Calculated properties

| Formula | Space group | Case | Method | Remark | Result |
|---|---|---|---|---|---|
| ScNi5 | F-43m | - | MVS | - | density of states within about 0.2 eV of the Fermi energy 1.353 states/eV per atom |
| Zr<sub>3</sub>S<sub>5</sub>Te | P3m1, no. 156 | at 6 GPa | rVV10 | - | density of states within about 0.2 eV of the Fermi energy 0.231 states/eV per atom |
| AlBNP | Pmm2, no. 25 | - | r2SCAN+D4 | - | density of states within about 0.2 eV of the Fermi energy 0.147 states/eV per atom |
| WVCN | P3m1, no. 156 | -0.8% strain applied along the [11-20] axis | DFT-r2SCAN | - | density of states within about 0.2 eV of the Fermi energy 0.177 states/eV per atom; ⟨v<sub>F</sub>⟩ 2.843 10⁵ m/s; ΔE vs. the undeformed cell 1.170 meV/atom; tension-positive uniaxial stress -5.016 GPa |
| Ca2Pd3Ga | R-3m | - | MS-B86bl | - | density of states within about 0.2 eV of the Fermi energy 0.399 states/eV per atom |
| Ga<sub>5</sub>Si | P-62m, no. 189 | using the Al<sub>5</sub>Si cell parameters | DFT-r2SCAN | - | density of states within about 0.2 eV of the Fermi energy 0.375 states/eV per atom; Drude plasma energy ħω_p averaged over directions 13.94 eV; basal-plane Drude plasma energy ħω_p 14.07 eV; c-axis unscreened plasma energy 13.68 eV; orientation-averaged ρλ product 4.496 10⁻¹⁶ Ω m²; (ρλ)_ab 4.414 10⁻¹⁶ Ω m² |
| MgSn2Bi2 | Cmc21 | - | DFT-HSE06 | - | density of states within about 0.2 eV of the Fermi energy 0.284 states/eV per atom |
| AgBa<sub>4</sub> | Pm-3m, no. 221 | - | SG4 | - | density of states within about 0.2 eV of the Fermi energy 1.093 states/eV per atom |
| InY<sub>3</sub>N | Pm-3m, no. 221 | using the Sc<sub>3</sub>InN cell parameters | DFT-PBEsol | - | density of states within about 0.2 eV of the Fermi energy 0.281 states/eV per atom |
| TiGeSi | C2/c | - | HISS | - | density of states within about 0.2 eV of the Fermi energy 0.268 states/eV per atom |
| AlZn<sub>3</sub>Ni<sub>4</sub> | I4/mmm, no. 139 | at 7.5 GPa | HSE03 | - | density of states within about 0.2 eV of the Fermi energy 0.290 states/eV per atom |
| Hf<sub>2</sub>O | P4<sub>2</sub>/mnm, no. 136 | - | DFT (LDA) | - | density of states within about 0.2 eV of the Fermi energy 0.449 states/eV per atom |
| fcc Ag | - | -1% strain applied along the [110] axis | DFT-HSE06 | - | density of states within about 0.2 eV of the Fermi energy 0.232 states/eV per atom; ⟨v<sub>F</sub>⟩ 16.24 10⁵ m/s |
| Ni<sub>2</sub>PtCoFe<sub>2</sub> | P4mm, no. 99 | - | HISS | doubtful: the cell isn't fully relaxed | density of states within about 0.2 eV of the Fermi energy 0.277 states/eV per atom; spin polarization around the Fermi energy -26.54 %; maximum site-projected spin moment 3.434 μ_B |
| Ag<sub>3</sub>Ru<sub>3</sub>MoW | Amm2, no. 38 | - | DFT (LDA) | - | density of states within about 0.2 eV of the Fermi energy 0.628 states/eV per atom |
| Al<sub>3</sub>Rh<sub>4</sub>Ti | I4/mmm, no. 139 | - | DFT-PBEsol | - | density of states within about 0.2 eV of the Fermi energy 0.621 states/eV per atom |